Simulation summary

Calculations on rhombohedral Sc2Te3 [R-3m] with LDA (remark: doubtful: the gap is so narrow that the bands may be crossed or inverted) yield a theoretical band gap Eg of 0.10 eV.

Calculations on trigonal Hf2SnSe6 [P-3m1] with GW (G₀W₀@PBEsol) yield a theoretical band gap Eg of 0.87 eV.

With PBE0@PBE, we obtain for monoclinic ordered In0.75Al0.25N [Pm] (+1% uniaxial strain parallel to [100]) a theoretical band gap Eg of 1.92 eV.

Calculations on Cd2SSe [P3m1] (+1% biaxial strain in the (0001) plane, other dimensions held) with HSE06@PBE yield a theoretical band gap Eg of 1.42 eV.

With PBEsol, we obtain for Si3C [P3m1] (+2.4% biaxial strain in the (0001) plane) a theoretical band gap Eg of 0.00 eV.

With r2SCAN, we obtain for hexagonal Sc2LuAlO6 [P-6m2] (pressurized to 6 GPa) a theoretical band gap Eg of 3.97 eV.

With HSE03, we obtain for skutterudite IrSb3 a theoretical band gap Eg of 0.54 eV.

With LDA, we obtain for orthorhombic LiAlVP3 [Ama2] a theoretical band gap Eg of 0.00 eV.

With PBE0@PBE, we obtain for tetragonal CaAg2GeO4 [I-42m] (+2.4% uniaxial deformation along [100], cell otherwise fixed) a theoretical band gap Eg of 2.67 eV.

Calculations on beta-tridymite SiO2 (sheared by +1.5% between the [1-100] and [11-20] axes) with PBEsol yield a theoretical band gap Eg of 5.46 eV. Experimentally, unstrained SiO2 (phase not stated) has a band gap of 9.0 eV (indirect).

With HSE06@PBE, we obtain for orthorhombic ordered K0.6Na0.4Cl [Immm] (+0.5% uniaxial strain parallel to [010]) a theoretical band gap Eg of 6.40 eV.

Calculations on hexagonal B6N5Sb [P-6m2] with LDA yield a theoretical band gap Eg of 0.00 eV.